Q: What does r2SCAN+rVV10 give for HgCd2Te3 [Cmc2_1]?
A: The net magnetic moment is 0.0 μB/atom.

Q: What does r2SCAN give for Ag2BeSiTe4 [I-42m]?
A: The density is 5.61 g/cm³, the energy above competing phases is 61 meV/atom and the cohesive energy is 3.05 eV/atom.

Q: What does DD-RSH-CAM with spin-orbit coupling give for KGa3 [I-4m2]?
A: The theoretical band gap is 0.4 eV.

Task: estimate the r2SCAN result for Y3NbO7 [C2221].
Answer: net magnetic moment 0.0 μB/atom

Task: estimate the r2SCAN result for HfNi4P2 [P4_2/mnm].
Answer: formation energy -0.8 eV/atom

Task: estimate the r2SCAN+rVV10 result for Pb4SiS6 [Cc].
Answer: density 6.01 g/cm³, energy above competing phases 66 meV/atom and cohesive energy 3.90 eV/atom

Task: estimate the r2SCAN result for Na2CuO2 [Immm].
Answer: bulk modulus 74 GPa

Q: What does r2SCAN+rVV10 give for BaPo (barium polonide) [Fm-3m]?
A: The density is 6.30 g/cm³, the energy above competing phases is -278 meV/atom and the cohesive energy is 4.20 eV/atom.
In the lab, it shows a density of 6.3 g/cm³ (halite type).

Task: estimate the r2SCAN+rVV10, with HSE06's ε∞ result for Gd3AlO6 [Cmc21].
Answer: highest vibration at Γ, with the longitudinal shift 797 cm⁻¹

Q: What does r2SCAN give for YTa2N4 (001) [Pnma]?
A: The surface energy is 1.6 J/m2.

Q: What does r2SCAN give for RaTa7O9 [P4/mmm]?
A: The shear modulus is 148 GPa and the Young's modulus is 366 GPa.

Q: What does r2SCAN give for Pd5Si (110) [C2/m]?
A: The surface energy is 1.5 J/m2.

Task: estimate the Boltzmann equation in r2SCAN+U result for Na4CuO3 [Cc].
Answer: share of the lattice thermal conductivity that is tunnelling between modes at 300 K by the Boltzmann equation in r2SCAN+U 52.58 % and mean width of the phonons, as a share of their frequency, at 300 K by the Boltzmann equation in r2SCAN+U 7.28 %

Task: estimate the r2SCAN+rVV10, from the Fermi surface result for MoTe2 (molybdenum(IV) telluride) [P2_1/m].
Answer: mean plasma frequency 1.03 eV

Task: estimate the r2SCAN result for Ba2AuCd5 [Cmcm].
Answer: theoretical band gap 0.0 eV

Task: estimate the r2SCAN result for the (131) surface of Dy2Ni2Cd3 [Cmmm] (no spin).
Answer: work function 3.6 eV

Q: What does r2SCAN give for SrTa2Os2 (001) [I4/mmm]?
A: The work function is 2.7 eV.

Q: What does r2SCAN give for Fe5Sn7 [I4mm]?
A: The density is 7.88 g/cm³, the energy above competing phases is 156 meV/atom, the cohesive energy is 3.69 eV/atom and the states at Fermi level is 0.51 per eV per atom.

Task: estimate the PBEsol, with the gap widened to HSE06's result for LiNdO2 [P21/c] (remark: 4f levels left out).
Answer: electronic permittivity with the gap widened to HSE06's 3.9 and static permittivity with the gap widened to HSE06's 18.9

Q: What does r2SCAN give for Ba2ScO4 [I4/mmm] (remark: the magnetic order is undecided)?
A: The largest atomic moment is 0.29 μB, the magnetisation is 0.10 T, the size of the spin polarisation at Fermi level is 100 % and the lead of parallel spins over the best other order is 5 meV per magnetic atom.

Task: estimate the r2SCAN result for Pt2Bi3Sb [P2_1].
Answer: density 12.55 g/cm³, energy above competing phases 18 meV/atom, cohesive energy 3.78 eV/atom and states at Fermi level 0.25 per eV per atom

Task: estimate the G₀W₀@r2SCAN, with spin-orbit coupling where it matters, at 300 K result for SrNb2O6 [P21/c].
Answer: density-of-states mass of the electrons by G0W0 2.17 mₑ

Q: What does r2SCAN give for La3NiGa [C2/m]?
A: The shear modulus is 13 GPa and the Young's modulus is 36 GPa.

Q: What does r2SCAN give for CuMg2AlSe4 [Pmn2_1]?
A: The formation energy is -1.1 eV/atom.